r2SCAN ΔSCF on r2SCAN+rVV10 geometries gives an F atom (in F2S; bonded to S; one of 2 alike) of reacted SF4 (split into F2S (on Si) and 2 × F (on Si)) on Si(100)-(2×1) with two H atoms per dimer, one at each end (surface coverage 0.85 nm⁻²) (remark: its lab check passed, but had no case like this; other products may be lower) a core-level F 1s binding energy (from the vacuum level of the adsorbate-free surface, calibrated to one measured line) of 689.28 eV.
LAK on r2SCAN geometries predicts that bulk GaAs (F-43m) in which 3.12% of the arsenic sites are occupied by nitrogen (impurity density 6.9×10²⁰ cm⁻³) (periodically repeated neutral dopants, lattice constants fixed at the undoped r2SCAN values, no SOC) (remark: not checked against measurements) has a number of free carriers per dopant in the host's bands of 0.00.
transition-state theory on rev-vdW-DF2//r2SCAN+rVV10 predicts that the reaction MoCl5 → MoCl4* + Cl* at a full inhibitor layer of trimethoxy(propyl)silane (bound by Si(nPr)(OMe)3 → SiC5H13O2* + CH3O*; 1.3 per nm²), less one molecule per cell, on clean C54-TiSi2(001) surface (1.57 nm² surface unit cell, gas-phase pressure of 10 Pa) (remark: not checked against measurements; from a constrained structure, not a true saddle; the slab has a lower form; with estimated vibrations) has a Arrhenius activation energy of the reaction from the adsorbed state (400 °C) of 0.16 eV, a log10 of the rate constant of the reaction from the adsorbed state in s⁻¹ (400 °C) of 12.0, a log10 of the reverse rate constant in s⁻¹ (400 °C) of 9.4 and a log10 of the forward rate per site in s⁻¹, ignoring the reverse reaction (400 °C) of 4.1.
PBEsol ΔSCF on r2SCAN geometries predicts that an O atom (bonded to 1 Al at 1.82 Å, 1 W at 2.13 Å and 1 Zr at 2.18 Å; bonded to the added Al; 2.0 Å into the orthorhombic Hf0.5Zr0.5O2 from the electrode's outer plane that the polarization points towards) at Al on Zr's site (3.1 Å into the orthorhombic Hf0.5Zr0.5O2 from the electrode's outer plane that the polarization points towards) in a stack of orthorhombic Hf0.5Zr0.5O2 between W(001) electrodes with 6.0 more O per nm² (remark: atoms' shifts narrowly missed their lab check; one small model of the interface; the stack has a lower, rebuilt form; the shift's zero is unsure by a few tenths of an eV) has a core-level O 1s binding-energy shift (relative to the mean line 3 to 5.5 Å from the metal in the orthorhombic Hf0.5Zr0.5O2 without the defect) of -0.60 eV, an initial-state part of the O 1s shift (relative to the mean line 3 to 5.5 Å from the metal in the orthorhombic Hf0.5Zr0.5O2 without the defect) of -0.31 eV and a final-state (screening) part of the O 1s shift (relative to the mean line 3 to 5.5 Å from the metal in the orthorhombic Hf0.5Zr0.5O2 without the defect) of -0.29 eV.
RPBE//rev-vdW-DF2 gives B2 adsorbed on Ir(111) (remark: the same calculation in rev-vdW-DF2 missed its lab check) a formation energy (against BH3(g) and H2(g)) of -2.26 eV.
rev-vdW-DF2 gives surface decomposition of TiHI3* to TiI3* + H* on the Al termination of Al3Ti(110) (remark: the saddle has no imaginary mode on a rigid slab) a Ti-H distance in the transition state (breaking bond) of 2.87 Å, a net Bader charge on the adsorbate in the transition state of -1.50 e and a zero-point correction to the forward barrier of -0.05 eV.
HSE06-D3(BJ)//r2SCAN+rVV10 gives trimethylamine adsorbed on amorphous SiO2 with 4.1 OH per nm² (1.45 nm² cell) (remark: not checked against measurements; one patch of a glass that a learned potential made; the slab has a lower form) a molecular adsorption energy (negative if bound) of -1.04 eV.
B3LYP-D4/C-PCM predicts that the second transition state in the aqueous cleavage of the Si-O bond of Si(OH)3-OGe(OH)3 (a cluster model of SiGe's oxide) by HF2⁻ (3 further explicit waters, etchant at 1 mol/L, associative path; at this point: H transfer) has a Si-O distance (bond to the leaving group) of 1.824 Å and a magnitude of the imaginary frequency of 524 cm-1.
LDA gives monoclinic (P21/c) ZrO2 with Si on 3.12% of the cation sites (stress-free, one quasi-random Zr31SiO64 cell) (remark: not checked against measurements) a shortest edge of the pseudocubic cell of 5.074 Å, a middle edge of the pseudocubic cell of 5.148 Å and a longest edge of the pseudocubic cell of 5.258 Å.
ωB97M-V//ωB97X-D3(BJ) gives the gas-phase dissociative ionization e⁻ + Hf(NEt2)3 → Hf(NEt2)2⁺ (rearranged) + NEt2 + 2 e⁻ (remark: not checked against measurements) a thermochemical threshold energy at 0 K of 9.04 eV.
a collision-limit estimate on CCSD(T)//PBE0-D3(BJ) predicts that the gas-phase reaction ScCl2I → ScCl2 + I (remark: not checked against measurements) has a log10 of an upper bound on the high-pressure rate constant in s⁻¹ (200 °C) of -23.0, a log10 of an upper bound on the high-pressure rate constant in s⁻¹ (300 °C) of -16.1 and a log10 of an upper bound on the high-pressure rate constant in s⁻¹ (400 °C) of -11.3.
ωB97M-V/SMD//B3LYP-D4 gives Cl⁻-induced In–O bond scission in the In2O3 model cluster In(OH)2(H2O)-OIn(OH)2(H2O) in water (3 extra explicit H2O, [etchant] = 1 M, incoming ligand coordinates to the metal first) (remark: this method missed its lab check; includes the metal's uptake of water; the metal may hold too few waters; forms with a further bridge, which can be much lower, were left out) an electronic energy of the reactant complex relative to the separated reactants of -100.1 kJ/mol, an electronic energy of the first transition state relative to the separated reactants (In-Cl forms) of -90.0 kJ/mol, an electronic energy of the intermediate relative to the separated reactants (with the bond whole and a new group other than water on the metal) of -125.3 kJ/mol, an electronic energy of the second transition state relative to the separated reactants (In-O breaks) of -73.0 kJ/mol and an electronic energy of the product complex relative to the separated reactants of -81.9 kJ/mol.